DFT results

[r2SCAN with semicore states] underdense amorphous InGaZnO4 of density 4.75 g/cm³, O atom (bonded to 1 In and 3 Zn at 1.96 to 2.15 Å), defect-free, quenched sample 6 (remark: such values missed their lab check; a learned potential made the glass): nuclear quadrupole coupling constant C_Q of ¹⁷O = -1.73 MHz
[r2SCAN meta-GGA] a-InGaZnO (In:Ga:Zn = 1:4:1), O atom (bonded to 4 Ga at 1.84 to 2.28 Å), defect-free, quenched sample 1 (remark: such values missed their lab check; a learned potential made the glass): nuclear quadrupole coupling constant C_Q of ¹⁷O = 4.34 MHz, quadrupole asymmetry parameter η = 0.44